Compound, Symmetry, Case, Method, Remark, Result
tetragonal C1 Cu2 N2, I4/mmm, "-2.25% biaxial strain in the (100) plane, other dimensions held", WC, -, strain energy 12.94 meV per atom; ⟨σ∥⟩ (tension positive) -7.270 GPa
Cu2 S2 Se2 W1, -, "two-dimensional crystal, +1.6% biaxial strain in its plane", PBE, doubtful, EA 4.20 eV
monoclinic Al2 Ga1 In2 P5, C2, -, PBEsol, -, average nearest-neighbor distance at the 4-coordinate P site 2.434 Å
Ge1 Sb2 Te4, -, "two-dimensional crystal, -1% uniaxial strain in its plane, at right angles to a shortest lattice vector", HSE06@PBE, doubtful, EA 3.99 eV
orthorhombic O4 Sn1 Zr1, Cmmm, "-3% biaxial strain in the (010) plane, other dimensions held", GW (G0W0@LDA), -, theoretical band gap 4.51 eV
rhombohedral Ge1 O6 Sn1 Zn2, R3, -1.5% uniaxial strain along [0001], MACE-MPA-0+D3(BJ) (machine-learned potential), -, average volume per atom 10.5 Å³/atom
tetragonal ordered Sn0.1Si0.4Ge0.5, I-4, -, PET-MAD-S 1.6 (machine-learned potential), -, average volume per atom 22.6 Å³/atom
monoclinic Nb1 O10 Ta1 V2, Pm, -1.2% biaxial strain in the (100) plane, r2SCAN, -, theoretical direct band gap 2.376 eV